Crystal, Symmetry, Functional, Result
WSnTe4, No. 156, rev-vdW-DF2, lattice parameter a 3.753 Å; c 14.02 Å; theoretical density 7.894 g/cm^3; mean nearest-neighbour distance 2.883 Å; shortest Sn–X distance (X in the first shell) 2.990 Å; d_max from Sn to its first coordination shell 2.995 Å
BaSr3Si4N8, No. 8, DFT-PBEsol, lattice parameter a 11.10 Å; b-axis lattice constant 5.528 Å; c 7.318 Å; theoretical density 4.621 g/cm^3; mean nearest-neighbour distance 1.953 Å; β (conventional cell) 90.48 degrees